Simulation summary

LDA run on wurtzite AlN co-doped with Ca (12.5% of cation sites) and Zr (12.5% of cation sites), cell and ions relaxed to zero stress, single Al36Ca6Zr6N48 SQS cell (remark: the same calculation in r2SCAN+rVV10 missed its lab check) finished: high-frequency dielectric constant perpendicular to the c axis = 5.30, high-frequency dielectric constant parallel to the c axis = 5.56
r²SCAN run on AlN (wurtzite), La content 33.3% of cation sites, cell and ions relaxed to zero stress, single Al32La16N48 SQS cell (remark: the same calculation in r2SCAN+rVV10 missed its lab check) finished: high-frequency dielectric constant perpendicular to the c axis = 5.97, high-frequency dielectric constant parallel to the c axis = 5.95
r2SCAN+rVV10 run on wurtzite Al0.83Sc0.17N with Gd on 4.17% of the cation sites, stress-free, one quasi-random Al38Sc8Gd2N48 cell (remark: this method missed its lab check) finished: high-frequency dielectric constant perpendicular to the c axis = 4.77, high-frequency dielectric constant parallel to the c axis = 4.93
PBEsol run on wurtzite AlN with B on 8.33% of the cation sites, with the dopants confined to every second basal plane, stress-free, Al44B4N48 cell (remark: the same calculation in r2SCAN+rVV10 missed its lab check) finished: high-frequency dielectric constant perpendicular to the c axis = 4.62, high-frequency dielectric constant parallel to the c axis = 4.84